crystal	system	functional	remark	result
amorphous In-Ga-Zn oxide (In:Ga:Zn = 1:1:4)	Zn atom (bonded to 5 O; 3.94 Å from the defect) at interstitial H (charge -1; as H on metal; nearest metals Ga at 1.5 Å, Ga at 2.3 Å, Zn at 2.5 Å, Zn at 3.0 Å and Ga at 3.1 Å)	HSE06 on r2SCAN geometries	such values missed their lab check; a learned potential made the glass; usually not the lowest form at this charge	⁶⁷Zn quadrupolar coupling constant C_Q 15.3 MHz
amorphous phase of In-Ga-Zn-O with 1:3:6 cation stoichiometry	Zn atom (bonded to 4 O; 2.96 Å from the defect) at an O vacancy (charge 0; the missing O was bonded to 1 In and 2 Zn; nearest metals Zn at 1.6 Å, Zn at 1.7 Å, In at 1.9 Å, Zn at 3.0 Å and Zn at 3.0 Å)	r²SCAN	such values missed their lab check; a learned potential made the glass	⁶⁷Zn quadrupolar coupling constant C_Q -18.3 MHz; electric-field-gradient (EFG) asymmetry η 0.09
amorphous In-Ga-Zn oxide (In:Ga:Zn = 2:2:1)	Zn atom (neighbours O at 1.92, 1.98, 2.01 and 2.49 Å; H at 1.68 Å; nearest metal Ga at 2.87 Å; 1.68 Å from the defect) at interstitial H (charge -1; as H on metal; nearest metals Zn at 1.7 Å, Ga at 1.7 Å, Ga at 3.1 Å, Ga at 3.4 Å and Zn at 3.5 Å)	r²SCAN	such values missed their lab check; a learned potential made the glass; usually not the lowest form at this charge	⁶⁷Zn quadrupolar coupling constant C_Q -10.7 MHz; electric-field-gradient (EFG) asymmetry η 0.74
amorphous-phase InGaZnO4	Zn atom (bonded to 4 O; 3.95 Å from the defect) at interstitial H (charge -1; as a hydroxyl; nearest metals Zn at 2.2 Å, Zn at 2.4 Å, In at 2.8 Å, Ga at 2.9 Å and Zn at 3.1 Å)	HSE06 on r2SCAN geometries	such values missed their lab check; a learned potential made the glass; metals trap two of the electrons, and in HSE06 such forms are almost never as stable as charge +1; includes a lasting rearrangement of the glass	⁶⁷Zn quadrupolar coupling constant C_Q 31.2 MHz